Within r2SCAN, Sc3AlN4 (C2/m) is found to have a mean Al-site bond distance (CN = 6) of 2.162 Å. Zr2WAlN4 (Cm) was studied in r2SCAN, where its mean Al-site bond distance (CN = 6) equals 2.132 Å. Within PBE, Al2GeSiO7 (Cm) is found to have a mean Al-site bond distance (CN = 6) of 2.070 Å. AlInGa2O6 (Cm) was studied in PBEsol, where its mean Al-site bond distance (CN = 6) equals 1.960 Å. Cs2Al2Br3Cl3 (Fmm2) (fixed Cs2Tl2Br3Cl3 cell) was studied in PBEsol, where its mean Al-site bond distance (CN = 6) equals 2.837 Å. Within PBEsol, AlInN2 (Cm) is found to have a mean Al-site bond distance (CN = 6) of 2.111 Å. Y2Sc3AlN6 (Cm) was studied in PBE, where its mean Al-site bond distance (CN = 6) equals 2.250 Å. Within PBEsol, AuAlMn3O8 (Cm) is found to have a mean Al-site bond distance (CN = 6) of 2.079 Å. Within PBE, β-AlGaO3 (C2/m) is found to have a mean Al-site bond distance (CN = 6) of 1.947 Å. AlScN2 (C2/m) was studied in PBEsol, where its mean Al-site bond distance (CN = 6) equals 2.107 Å. Within PBEsol, YScAlN3 (Cm) is found to have a mean Al-site bond distance (CN = 6) of 2.193 Å. Within PBE, Y2AlInN4 (Cm) is found to have a mean Al-site bond distance (CN = 6) of 2.280 Å.